Simulation summary

[DFT-r2SCAN] MgPd3 (Imm2): net magnetic moment = 0.00 μB/atom
[DFT-r2SCAN] Ca16Al24Cr3TaO64 (I-4): net magnetic moment = 0.01 μB/atom
[DFT-r2SCAN] WAl8Cd15Ag8O32 (I-4): net magnetic moment = 0.00 μB/atom
[HSEsol] SnZn7Cd16Se16S8 (Pm): net magnetic moment = 0.00 μB/atom
[HSEsol] In2TeS2 (I41md): net magnetic moment = 0.00 μB/atom
[DFT-r2SCAN] Pb3CuZr5 (P6_3/mcm): net magnetic moment = 0.00 μB/atom
[DFT (LDA)] Pd6ScSi4 (P-6m2): net magnetic moment = 0.00 μB/atom
[DFT-r2SCAN] V2TiN (P4/nmm): net magnetic moment = 0.00 μB/atom
[DFT-r2SCAN] Al3PdEr2 (R-3m) (remark: 4f moments left out): net magnetic moment = 0.00 μB/atom
[r2SCANh] Bi23LuGe2O40 (P1): net magnetic moment = 0.00 μB/atom
[DFT-r2SCAN] Y2PtGa3 (Cm): net magnetic moment = 0.00 μB/atom
[r2SCAN+U] Y8Ni3SnF32 (C2/m) (remark: the magnetic order is undecided): net magnetic moment = 0.05 μB/atom
[DFT-r2SCAN] ScY2N3 (Immm): net magnetic moment = 0.00 μB/atom
[r2SCAN+U] W8HfLu7O32 (P1) (remark: the magnetic order is undecided): net magnetic moment = 0.19 μB/atom
[r2SCAN+rVV10] GaBF4 (I-42m): net magnetic moment = 0.00 μB/atom
[DFT-r2SCAN] orthorhombic PdS2 (Pbca): net magnetic moment = 0.00 μB/atom
[DFT-r2SCAN] NaCa3RuO6 (R-3c): net magnetic moment = 0.00 μB/atom
[DFT-r2SCAN] GaPd2Sm (Pnma) (remark: 4f moments left out): net magnetic moment = 0.00 μB/atom
[DFT-r2SCAN] SrFeSbO5 (P-1): net magnetic moment = 0.00 μB/atom
[DFT-r2SCAN] CsSrH3 (Pm-3m): net magnetic moment = 0.00 μB/atom
[DFT-r2SCAN] CsRu2As2 (I4/mmm): net magnetic moment = 0.00 μB/atom
[DFT-HSE06] α-diiron trioxide: net magnetic moment = 0.00 μB/atom; vs measured: saturation moment per atom 0.002 μB (α (hematite), in a saturating field, along perpendicular to [111], weak ferromagnetic moment of canted antiferromagnet)
[DFT-r2SCAN] FeBa2O4 (P2_1/c): net magnetic moment = 0.00 μB/atom
[r2SCAN+rVV10] TaZrC2 (R-3m): net magnetic moment = 0.00 μB/atom